r2SCAN+rVV10 gives RuO4 adsorbed on a full inhibitor layer of hexafluoroacetylacetone (enol) (bound by Hhfac → C5HO2F6* + ½ H2; 2.8 per nm²), less one molecule per cell, on pristine TiN(100) (lateral cell area: 1.78 nm²) (remark: not checked against measurements; its electronic state is in doubt) an adsorption energy for molecular (undissociated) adsorption, negative if favorable of -7.70 eV.

ωB97M-V//r2SCAN+rVV10 gives tetrakis(ethylmethylamido)hafnium adsorbed on a full inhibitor layer of ethanol (bound by EtOH + OH* → C2H5O* + H2O; 5.9 per nm²) on amorphous HfO2 with 6.7×10¹⁴ OH/cm² (lateral cell area: 1.19 nm²) (remark: not checked against measurements; crowded by its periodic images; one patch of a glass that a learned potential made) an adsorption energy for molecular (undissociated) adsorption, negative if favorable of -1.08 eV.

optB88-vdW//r2SCAN+rVV10 predicts that tricarbonyl(trimethylenemethane)ruthenium adsorbed on a full inhibitor layer of (dimethylamino)trimethylsilane (bound by SiMe3(NMe2) → SiC3H9* + C2H6N*; 1.1 per nm²) on (0001)-oriented Ru with a (2×2) superstructure of hcp-bound O (one O per four surface Ru atoms) (lateral cell area: 1.76 nm²) (remark: not checked against measurements; the inhibitors move aside, over an unknown barrier) has an adsorption energy for molecular (undissociated) adsorption, negative if favorable of -1.37 eV.

rev-vdW-DF2//r2SCAN+rVV10 gives bis(ethylcyclopentadienyl)ruthenium adsorbed on a full inhibitor layer of phenol (bound by phenol + OH* → C6H5O* + H2O; 4.1 per nm²), less one molecule per cell, on amorphous SiO2 with 4.1 OH per nm² (1.45 nm² cell) (remark: not checked against measurements; one patch of a glass that a learned potential made; the slab has a lower form) an adsorption energy for molecular (undissociated) adsorption, negative if favorable of -0.77 eV.

rev-vdW-DF2//r2SCAN+rVV10 predicts that tris(cyclopentadienyl)lanthanum adsorbed on a full inhibitor layer of aniline (bound by aniline → C6H6N* + ½ H2; 2.7 per nm²), less one molecule per cell, on bare W(110) slab (lateral cell area: 1.48 nm²) (remark: not checked against measurements) has an adsorption energy for molecular (undissociated) adsorption, negative if favorable of -1.67 eV.